When the (Cd_Ga–Liᵢ) defect complex in wurtzite gallium mononitride in P6₃mc, hexagonal (charge +1, spin 1/2, about Cs symmetry, nucleus: Cd with 4 N at 2.10 to 2.21 Å and 1 Li at 2.40 Å, part of the defect, 2.19 Å from the atom with the most spin) is calculated with hybrid DFT (HSE06) (remark: the isotropic part lacks core polarization), the principal ¹¹¹Cd hyperfine value (smallest in size) is 315 MHz, the principal ¹¹¹Cd hyperfine value (middle in size) is 456 MHz and the principal ¹¹¹Cd hyperfine value (largest in size) is 467 MHz.